Calculated properties

PBEsol run on CdZn3S3Se [Pm], Bi substituting for Se, under +1% of biaxial strain in the (001) plane (on the ordered crystal's own axes), 1 in 4 (remark: doubtful: the moment doesn't fit the electron count, so bands are partly filled on this k-mesh) finished: net spin magnetic moment per cell = 0.850 Bohr magnetons, largest on-site spin moment = 0.226 Bohr magnetons
PBE0@PBE run on MgZn4S5 [I-4], (100) surface, 12.8 Å film finished: calculated electronic band gap = 3.50 eV
SevenNet-l3i5 (machine-learned potential) run on Cs5Sr2Sb3 [I4/mmm] finished: mean atomic volume = 50.5 Å^3/atom
PBEsol run on Ti2CN [C2/m], (010) surface, 7.5 Å film finished: electron work function = 3.65 eV